compound	symmetry	method	bulk modulus [GPa]
tetragonal B2PN	I-42d, No. 122	DFT (r2SCAN)	243
MgRh2ZnGa2	P-3m1	hybrid DFT (HSE06)	130
tetragonal Al6CuAg	P4/mmm, No. 123	PET-MAD-S 1.6 (machine-learned potential)	97
MgZn2SSe2	Cmc21	DFT-PBEsol	62
cubic GaZnNiRu	F-43m, No. 216	HISS	204
ZnInGaTe2Se2	C2	N12	32
tetragonal NbTaTi2C4	P4mm, No. 99	PET-MAD-S 1.6 (machine-learned potential)	247
tetragonal Au3Hf2Mg	P4/mmm, No. 123	SevenNet-l3i5 (machine-learned potential)	109
tetragonal InCuMg2S4	I-42m, No. 121	PET-MAD-S 1.6 (machine-learned potential)	63
tetragonal Ti2Zr3Al	P4/mmm, No. 123	PET-OMat-S (machine-learned potential)	91
Nb4AsP3	Pmm2	hybrid DFT (HSE06)	201
cubic Ag3Cu	Pm-3m, No. 221	DFT-PBEsol	128
GaVO4	Cmcm	DFT (r2SCAN)	112
tetragonal NiRuLaP2	I-4m2, No. 119	MACE-MPA-0 (machine-learned potential)	106
orthorhombic ordered Cd0.25Zn0.75O	Amm2, No. 38	DFT-PBEsol	120
Nb4Ru3Mo2	P-3m1	MACE-MPA-0 (machine-learned potential)	255
cubic CuNi4Sc	F-43m, No. 216	hybrid DFT (HSE06)	164
orthorhombic InNaS	Cmcm, No. 63	PET-MAD-S 1.6 (machine-learned potential)	31
monoclinic BiZnS2I	C2/m, No. 12	DFT-PBEsol	43
hexagonal TiVWC3	P-6, No. 174	hybrid DFT (HSE06)	288
hexagonal Ga3AlO4F4	P-6m2, No. 187	hybrid DFT (HSE06)	169
orthorhombic Al2CuZnAg4	Cmmm, No. 65	DFT-PBEsol	122
rhombohedral AlIn4P3As2	R3m, No. 160	DFT-PBEsol	65
monoclinic Cs2TeSOF4	Cm, No. 8	DFT-PBEsol	16